First-principles data

Compound  Space group  Case  Theory  Remark  Specific surface energy [J/m²]
Cs2WSe4  Pnma  (100) surface  r²SCAN+rVV10  -  0.24
Pr4FeSn8  Pmm2  (100) surface  r2SCAN  -  0.89
tetragonal Fe₇Ga  I4/mmm  (100) face  r2SCAN  -  2.33
tetragonal Hf₄NiGa  P4/mcc  (310) face  r2SCAN  -  2.04
AgCuZnSnSe4  I-4  (110) surface  r2SCAN  may be polar  0.43
monoclinic Mg₃Se₂S  Cc  (010) face  r²SCAN+rVV10  -  0.69
GdFeO3-type YVO₃  -  (201) face  r²SCAN+rVV10  may be polar  1.83
perovskite TmCoO₃  -  (001) face, spin polarisation off  r²SCAN+U  -  2.00
tetragonal Cs₂(N₃)Cl  P4/mbm  (102) face  r²SCAN+rVV10  -  0.27
okayamalite (Ca₂SiB₂O₇)  -  (100) face  r2SCAN  -  0.95
tetragonal HgBeTe₂  I4̄2d  (110) face  r²SCAN+rVV10  -  0.39
orthorhombic YWC₂  Pnma  (103) face  r2SCAN  -  1.98
tetragonal Ta₃Ge  I4̄  (110) face  r2SCAN  -  2.20
AcAgBi2  P4/nmm  (102) surface  r²SCAN+rVV10  -  0.83
tetragonal CaNi₂SnAs  I4mm  (103) face, spin polarisation off  r2SCAN  -  0.72
P2Cl4  P21/c  (11-1) surface  r²SCAN+rVV10  -  0.12
D022 VPt₃  I4/mmm  (001) face  r2SCAN  -  2.02
trigonal Sc₃Cu₂Ga  P3̄m1  (112̄0) face  r2SCAN  -  1.39
Th3B2C3  P2/m  (011) surface  r2SCAN  -  1.58
cubic Ni₇As  Fm3̄m  (111) face  r2SCAN  -  1.73
As4S3  Pnma  (111) surface  r²SCAN+rVV10  -  0.17
double perovskite LiLa₂NbO₆  -  (102̄) face  r2SCAN  -  0.94
monoclinic Mg₂TeO₅  C2/c  (101̄) face  r2SCAN  -  1.16
trigonal SrAg₃Sb₂  P3̄m1  (011̄1) face  r2SCAN  perhaps lowered by a distortion  0.47
tetragonal Na₂Zn₂O₃  P4₃2₁2  (111) face  r2SCAN  -  0.85
tetragonal Au₇ZnAl₂  I4/mmm  (316) face  r2SCAN  -  0.93
tetragonal Ga₂GeTe  I4̄2d  (101) face  r2SCAN  may be polar  0.70
rhombohedral Cu₂TcI₆  R3̄  (101̄1) face  r2SCAN  -  0.07
Ba2CaSi4B2O14  I-42m  (101) surface  r2SCAN  -  1.14
orthorhombic LiSiON  Pca2₁  (010) face  r2SCAN  -  0.74
hexagonal Zr₂GaN  P6₃/mmc  (101̄0) face  r2SCAN  -  1.57
MgCd2S3  Cmc21  (110) surface  r2SCAN  -  0.49